Simulation summary

Calculations on CoNi₄Cu₅ [P6̄m2, No. 187] (-2.25% biaxial strain in the (0001) plane, other dimensions held) with EAM (force field) yield an E(ε) − E(0) of 14.28 meV/atom and a ⟨σ∥⟩ (tension positive) of -9.667 GPa.
Calculations on GeZnO₂ [Pmn2₁, No. 31] with GGA-PBE yield an atomic volume of 13.7 Å³/atom.
With GGA-PBEsol, we obtain for zincblende HgSe (+4.5% biaxial strain in the (001) plane, other dimensions held) a softest optical mode frequency at q = 0 (negative if unstable) of 94.87 cm-1.
Calculations on FeCoSn₂ [P2/m, No. 10] with GGA-PBEsol yield a lattice parameter a of 5.112 angstrom, a lattice parameter b of 4.259 angstrom, a length of lattice vector c of 9.212 angstrom, a mass density of 8.748 g/cm3, a nearest-neighbor distance averaged over all atoms of 2.570 angstrom and a conventional unit cell angle β of 90.24 °.